Calculated properties

HSE06-D3(BJ)//r2SCAN+rVV10 with a CCSD(T) cluster correction gives the etch step (*O)2SiF2 + H(g) → (*O)SiHF2 + *O• (H• breaking the Si-O back bond, from the Si side; once the site has reacted with 1 HF) on a-SiO2 surface with OH coverage of 4.1 nm⁻² (at a site with one Si that starts bonded to F at 1.57, F at 1.58, O at 1.60 and O at 1.61 Å, whose 1.61 Å bond breaks, 1.45 nm² cell) (remark: not checked against measurements; one patch of a glass that a learned potential made; one site of one small amorphous model; the surface is metastable, as it has a lower form) an energy change on adsorption of the intact reactant (negative if bound) of -0.02 eV.
r2SCAN+rVV10 gives the reaction GaCl3(g) + H* → GaCl2* + HCl(g) (exchange with a surface group; the two bonds swap partners) at a surface Ge atom on H-terminated Ge(110) (1.36 nm² cell) (remark: not checked against measurements) an energy of adsorption before reaction, with negative values for bound states of -0.71 eV, a reaction energy with both reactants and products at infinite separation of 0.08 eV, a ΔE_rxn from the separated reactants to the adsorbed products, prior to desorption of -0.21 eV and an energy needed to release the adsorbed product into the gas phase of 0.29 eV.
r2SCAN+rVV10 gives the etch step (*N)2SiF2 + HF(g) → (*N)SiF3 + *NH (HF breaking the Si-N back bond; once the site has reacted with 1 HF) on amorphous Si3N4 substrate covered with NH2 at 4.3 per nm² and NH at 4.3 per nm² (at the Si that starts bonded to F at 1.59, F at 1.61, N at 1.73 and N at 1.75 Å, whose 1.73 Å bond breaks, 1.16 nm² cell) (remark: not checked against measurements; a proton is already shared or passed in the adsorbed state; one patch of a glass that a learned potential made; one site of one small amorphous model; the surface is metastable, as it has a lower form) an energy change on adsorption of the intact reactant (negative if bound) of -0.74 eV.